Sr2Rh4GaSn3 [P-4m2]
functional: r2SCAN
bulk modulus B0: 101 GPa

Sc5Mo2 [I4/mmm]
functional: r2SCAN
bulk modulus B0: 79 GPa

Ba3SrSb2O9 [P-3m1]
functional: r2SCAN
bulk modulus B0: 114 GPa

ScHfSi4 [Amm2]
functional: r2SCAN
bulk modulus B0: 111 GPa

Nb5W3 [P4/mmm]
functional: r2SCAN
bulk modulus B0: 220 GPa

Y6Al2CN [Fm-3m]
functional: r2SCAN
bulk modulus B0: 89 GPa

MnGa2Se2S2 [P1]
functional: r2SCAN
bulk modulus B0: 42 GPa

Cu2Te3 [R-3m]
functional: r2SCAN+rVV10
bulk modulus B0: 66 GPa